First-principles data

* (101) face of α-cristobalite (SiO₂) bearing 4.9 single silanols (≡Si–OH) per square nanometre, reaction O-InMe2* + NH2 → O-InMe(CH2)* + NH3 (hydrogen abstraction by a radical; following O-H* + InMe3 → O-InMe2* + CH4; the grafted In is bonded to one O and one OH of the surface), 1.63 nm² surface cell: transition-state theory on HSE06-D3(BJ)//r²SCAN+rVV10 (remark: not checked against measurements; depends by tenths of an eV on whether the radical is hydrogen-bonded; depends on whether the radical takes a hydrogen bond) log10 of the rate of crossing the barrier in s⁻¹ (from the gas at 1 Torr, per free site, 100 °C) 0.6, log10 of the rate of crossing the barrier in s⁻¹ (from the gas at 1 Torr, per free site, 200 °C) 1.1, log10 of the rate of crossing the barrier in s⁻¹ (from the gas at 1 Torr, per free site, 300 °C) 1.5, log10 of the rate of crossing the barrier in s⁻¹ (from the gas at 1 Torr, per free site, 400 °C) 1.8, log10 of the rate constant of crossing the barrier in s⁻¹ (from the adsorbed state, 100 °C) 7.5, log10 of the rate constant of crossing the barrier in s⁻¹ (from the adsorbed state, 200 °C) 8.4